Simulation summary

| formula | system | functional | result |
|---|---|---|---|
| an isolated pair of neutral La and Hg atoms | lowest electronic state found | scalar-relativistic r2SCAN | highest occupied orbital energy (1.5 Å apart) -2.72 eV; highest occupied orbital energy (1.6 Å apart) -2.66 eV; highest occupied orbital energy (1.8 Å apart) -3.11 eV; highest occupied orbital energy (2 Å apart) -3.20 eV; highest occupied orbital energy (2.2 Å apart) -3.27 eV; highest occupied orbital energy (2.4 Å apart) -3.32 eV |
| isolated Ti⁰–Ag⁰ atom pair | lowest electronic state found | scalar-relativistic r2SCAN | highest occupied orbital energy (1.2 Å apart) -3.44 eV; highest occupied orbital energy (1.3 Å apart) -3.35 eV; highest occupied orbital energy (1.4 Å apart) -3.45 eV; highest occupied orbital energy (1.5 Å apart) -3.45 eV; highest occupied orbital energy (1.6 Å apart) -3.39 eV; highest occupied orbital energy (1.8 Å apart) -3.64 eV |
| isolated He⁰–Xe⁰ atom pair | lowest electronic state found | scalar-relativistic r2SCAN | highest occupied orbital energy (0.8 Å apart) -3.41 eV; highest occupied orbital energy (0.9 Å apart) -3.36 eV; highest occupied orbital energy (1 Å apart) -3.22 eV; highest occupied orbital energy (1.1 Å apart) -3.12 eV; highest occupied orbital energy (1.2 Å apart) -3.31 eV; highest occupied orbital energy (1.3 Å apart) -3.79 eV |
| isolated H⁰–Pb⁰ atom pair | lowest electronic state found | scalar-relativistic r2SCAN | highest occupied orbital energy (1.3 Å apart) -4.20 eV; highest occupied orbital energy (1.4 Å apart) -4.16 eV; highest occupied orbital energy (1.5 Å apart) -4.14 eV |
| isolated Ge⁰–In⁰ atom pair | lowest electronic state found | scalar-relativistic r2SCAN | highest occupied orbital energy (0.3 Å apart) -5.60 eV; highest occupied orbital energy (0.35 Å apart) -2.53 eV; highest occupied orbital energy (0.4 Å apart) -4.60 eV; highest occupied orbital energy (0.5 Å apart) -2.32 eV; highest occupied orbital energy (0.6 Å apart) -2.33 eV; highest occupied orbital energy (0.7 Å apart) -1.68 eV |
| isolated Be⁰–Cl⁰ atom pair | lowest electronic state found | scalar-relativistic r2SCAN | highest occupied orbital energy (1.3 Å apart) -4.70 eV; highest occupied orbital energy (1.4 Å apart) -4.83 eV; highest occupied orbital energy (1.5 Å apart) -4.98 eV |
| isolated Ar⁰–In⁰ atom pair | lowest electronic state found | scalar-relativistic r2SCAN | highest occupied orbital energy (2 Å apart) -2.68 eV; highest occupied orbital energy (2.2 Å apart) -2.73 eV; highest occupied orbital energy (2.4 Å apart) -2.78 eV; highest occupied orbital energy (2.6 Å apart) -2.84 eV; highest occupied orbital energy (2.8 Å apart) -2.90 eV; highest occupied orbital energy (3 Å apart) -2.94 eV |
| an isolated pair of neutral Co and Ag atoms | lowest electronic state found | scalar-relativistic r2SCAN | highest occupied orbital energy (0.7 Å apart) -4.73 eV; highest occupied orbital energy (0.8 Å apart) -4.83 eV; highest occupied orbital energy (0.9 Å apart) -4.72 eV; highest occupied orbital energy (1 Å apart) -4.58 eV; highest occupied orbital energy (1.1 Å apart) -4.41 eV; highest occupied orbital energy (1.2 Å apart) -3.71 eV |
| isolated K⁰–Pd⁰ atom pair | lowest electronic state found | scalar-relativistic r2SCAN | highest occupied orbital energy (0.6 Å apart) -2.11 eV; highest occupied orbital energy (0.7 Å apart) -3.32 eV; highest occupied orbital energy (0.8 Å apart) -3.44 eV; highest occupied orbital energy (0.9 Å apart) -3.42 eV; highest occupied orbital energy (1 Å apart) -3.42 eV; highest occupied orbital energy (1.1 Å apart) -3.39 eV |
| isolated K⁰–Pb⁰ atom pair | lowest electronic state found | scalar-relativistic r2SCAN | highest occupied orbital energy (2.2 Å apart) -3.04 eV; highest occupied orbital energy (2.4 Å apart) -3.18 eV; highest occupied orbital energy (2.6 Å apart) -3.32 eV; highest occupied orbital energy (2.8 Å apart) -3.41 eV |
| isolated Sr⁰–Re⁰ atom pair | lowest electronic state found | scalar-relativistic r2SCAN | highest occupied orbital energy (0.8 Å apart) -4.43 eV; highest occupied orbital energy (0.9 Å apart) -5.82 eV; highest occupied orbital energy (1 Å apart) -5.05 eV; highest occupied orbital energy (1.1 Å apart) -4.71 eV; highest occupied orbital energy (1.2 Å apart) -4.50 eV; highest occupied orbital energy (1.3 Å apart) -4.37 eV |
| an isolated pair of neutral Cr and Rb atoms | lowest electronic state found | scalar-relativistic r2SCAN | highest occupied orbital energy (0.6 Å apart) -4.68 eV; highest occupied orbital energy (0.7 Å apart) -4.58 eV; highest occupied orbital energy (0.8 Å apart) -5.15 eV; highest occupied orbital energy (0.9 Å apart) -4.76 eV; highest occupied orbital energy (1 Å apart) -4.32 eV; highest occupied orbital energy (1.1 Å apart) -4.10 eV |
| an isolated pair of neutral C and Ti atoms | lowest electronic state found | scalar-relativistic r2SCAN | highest occupied orbital energy (0.35 Å apart) -4.42 eV; highest occupied orbital energy (0.4 Å apart) -3.03 eV; highest occupied orbital energy (0.45 Å apart) -1.93 eV; highest occupied orbital energy (0.5 Å apart) -1.28 eV; highest occupied orbital energy (0.6 Å apart) -2.63 eV; highest occupied orbital energy (0.7 Å apart) -2.76 eV |
| isolated N⁰–Ar⁰ atom pair | lowest electronic state found | scalar-relativistic r2SCAN | highest occupied orbital energy (0.35 Å apart) -3.80 eV; highest occupied orbital energy (0.4 Å apart) -3.75 eV; highest occupied orbital energy (0.45 Å apart) -3.84 eV; highest occupied orbital energy (0.5 Å apart) -4.34 eV; highest occupied orbital energy (0.6 Å apart) -4.88 eV; highest occupied orbital energy (0.7 Å apart) -3.86 eV |
| a free neutral Bi atom | lowest spin-unrestricted state found | scalar-relativistic r2SCAN | highest occupied orbital energy -5.56 eV |
| isolated Cu⁰–Re⁰ atom pair | lowest electronic state found | scalar-relativistic r2SCAN | highest occupied orbital energy (0.35 Å apart) -5.59 eV; highest occupied orbital energy (0.4 Å apart) -6.10 eV; highest occupied orbital energy (0.45 Å apart) -5.57 eV; highest occupied orbital energy (0.5 Å apart) -4.99 eV; highest occupied orbital energy (0.6 Å apart) -4.49 eV; highest occupied orbital energy (0.7 Å apart) -5.17 eV |